First-principles data

1. Si(100) (2×1) reconstructed surface with every dimer atom capped by one H, reaction Si-H* + SiMe3(NMe2) → Si-NMe2* + SiHMe3 (SiMe3(NMe2) = (dimethylamino)trimethylsilane), 1.18 nm² supercell: ωB97M-V//r²SCAN+rVV10 (remark: r2SCAN+rVV10 missed its lab check on barriers) energy barrier with respect to the adsorbed state 1.43 eV, ETS relative to the separated reactants 0.91 eV
2. reaction Ni(PF3)4(g) + 3/2 AlH(CH3)2(g) → NiAl(s) + 1/2 Al(CH3)3(g) + 4 PF3(g) + 3/2 CH4(g): rev-vdW-DF2 (remark: this method missed its lab check, putting depositions too far uphill) electronic contribution to the reaction energy -1.09 eV, free energy of reaction, ΔGr, at 200 °C and a partial pressure of 1 bar for each gas -3.42 eV, free energy of reaction, ΔGr, at 300 °C and a partial pressure of 1 bar for each gas -3.89 eV, free energy of reaction, ΔGr, at 400 °C and a partial pressure of 1 bar for each gas -4.34 eV
3. Gd-doped wurtzite Al0.75Sc0.25N with Gd on 2.08% of cation sites, zero pressure, single Al35Sc12GdN48 SQS realization, uniform (no nucleation or domain walls) switching through the layered hexagonal structure: r²SCAN (remark: not checked against measurements) barrier height for polarization switching 137.4 meV per formula unit, ΔE(reversed − initial), same dopant site occupancy 9.3 meV per formula unit
4. amorphous InGaZnO4, Zn atom (neighbours O at 1.91, 1.94 and 1.98 Å; H at 1.71 Å; nearest metal Zn at 2.87 Å; 1.71 Å from the defect) at interstitial H (charge -1; as H on metal; nearest metals Zn at 1.7 Å, In at 1.9 Å, Zn at 2.7 Å, In at 2.9 Å and Ga at 3.3 Å): LAK on r²SCAN geometries (remark: such values missed their lab check; a learned potential made the glass; usually not the lowest form at this charge; includes a lasting rearrangement of the glass) ⁶⁷Zn quadrupole coupling C_Q (eQV_zz/h) 21.2 MHz, asymmetry ηQ of the quadrupole coupling tensor 0.78
5. O⁺ fragment ion production via e⁻ + MoO2H2 → Mo(O)H2 + O⁺ + 2e⁻ in the gas phase: ωB97M-V//ωB97X-D3(BJ) (remark: not checked against measurements) Eth (thermochemical, 0 K) 20.07 eV
6. Ag solute at the Σ5(310)[001] STGB in bcc Mo, replacing the most tightly squeezed molybdenum atom, one solute atom for every 0.78 nm²: r²SCAN (remark: this method missed its lab check) energy of the segregated solute minus that of the solute on a substitutional site in bulk Mo 0.01 eV
7. In-site Zn in free-standing InSe single layer: HSE (remark: such values missed their lab check) (0/+) thermodynamic transition level above the valence band edge 0.75 eV, (0/+) thermodynamic transition level below the conduction band edge 1.51 eV, ε(+1/0) vs. vacuum -5.68 eV, (-/0) thermodynamic transition level above the valence band edge 1.06 eV, (-/0) thermodynamic transition level below the conduction band edge 1.21 eV, ε(0/-1) vs. vacuum -5.37 eV
8. reaction Ru(dmpd)2* → Ru(dmpd)* + dmpd* on Ru(10-11), dmpd: 2,4-dimethylpentadienyl: harmonic transition-state theory on RPBE//rev-vdW-DF2 (remark: the path may rise further; only an estimate, as no saddle converged; the reactant is unbound in this method, so this means little) log10 k_fwd (s⁻¹) at 200 °C 4.2, log10 k_fwd (s⁻¹) at 300 °C 5.6, log10 k_fwd (s⁻¹) at 400 °C 6.6